DFT results

crystal  theory  remark  activation barrier from the adsorbed reactant [eV]
SiIOH* → OH* + SiI* on Si-terminated Mo3Si(110)  rev-vdW-DF2  this method missed its lab check  0.56
ligand-dissociation step Rh(CH3C(O)CHC(CH2)O)* ⟶ Rh* + CH3C(O)CHC(CH2)O* at the Rh(111) surface  rev-vdW-DF2  this method missed its lab check  0.71
BHCl* → BCl* + H* on Ru(0001)  optB88-vdW//rev-vdW-DF2  the same calculation in rev-vdW-DF2 missed its lab check  0.01
the reaction MoCp2* → Mo(Cp)* + (Cp)* on Mo/N-terminated β-Mo2N(001)  optB88-vdW//rev-vdW-DF2  the same calculation in rev-vdW-DF2 missed its lab check  0.50